Calculations on the band of the bend of GeH bonded to Ge and two Si (4 modes per cell) at the reacting site before the step BH3(g) + H* → BH2* + H2(g) (at a surface Ge atom next to Ge) on H-covered Si(001)-2×1 (2.4 nm² cell) with r2SCAN+rVV10 (remark: not checked against measurements) yield a per-cell infrared absorption intensity for light polarized normal to the surface of 0.2 km/mol.
Calculations on the band of the bend of OH bonded to Si and Ta (mixed with the Si-O stretch of OH bonded to Si and Ta; motion of the slab's own bonds; one mode per cell) at the reacting site before the step Ta-O-H* + HfCl4 → Ta-O-HfCl3* + HCl (earlier: TaCl5 binds at O-H and loses Cl as HCl, then H2O replaces the grafted group's Cl with OH, releasing HCl (four times)) on α-cristobalite SiO2(101) slab bearing 4.9 single silanols (≡Si-OH) per square nanometer of surface (in-plane cell area of 1.6 nm²) with rev-vdW-DF2 (remark: not checked against measurements) yield a per-cell infrared absorption intensity for light polarized normal to the surface of 18 km/mol.
With PBEsol, we obtain for the band of the Si-O stretch of OH bonded to Si (3 modes per cell) at the reacting site before the step O-H* + HfCl4 → O-HfCl3* + HCl on β-Si3N4(0001) with 6.0 OH and 6.0 NH per nm² (1.5 nm² cell) (remark: not checked against measurements) a per-cell infrared absorption intensity for light polarized normal to the surface of 79 km/mol.
Calculations on the band of the symmetric B-H stretch of BH2 bonded to two Si (one mode per cell) at the reacting site after the step B2H6(g) → BH3* + BH3(g) (at the two atoms of one dimer (bare Si and bare Si)) on otherwise H-covered Si0.25Ge0.75(001)-2×1 (2.5 nm² cell) with r2SCAN+rVV10 (remark: not checked against measurements; the product may have lower forms) yield a per-cell infrared absorption intensity for light polarized normal to the surface of 23 km/mol.
Calculations on the band of the O-H stretch of hydrogen-bonded OH bonded to Al, Ga and In (one mode per cell) at the reacting site after the step O-H* + O-AlMe2* → (O)2AlMe* + CH4 (earlier: AlMe3 monomer binds at O-H and loses Me as CH4) on amorphous InGaZnO4 with a surface OH density of 6.9 nm⁻² (in-plane cell area of 1.2 nm²) with rev-vdW-DF2 (remark: not checked against measurements; one small patch, and a learned potential made the glass; the product may have lower forms) yield a per-cell infrared absorption intensity for light polarized normal to the surface of 0.0 km/mol.
With PBEsol, we obtain for the band of the antisymmetric Hf-O stretch of OH bonded to two Hf (one mode per cell) at the reacting site after the step O-H* + HfI4 → O-HfI3* + HI on (-111) facet of monoclinic HfO2 hydroxylated to 2.3 terminal and 2.3 bridging OH sites per nm² (in-plane cell area of 1.3 nm²) (remark: not checked against measurements; the product may have lower forms; less sure, as it couples to atoms that were held) a per-cell infrared absorption intensity for light polarized normal to the surface of 0.3 km/mol.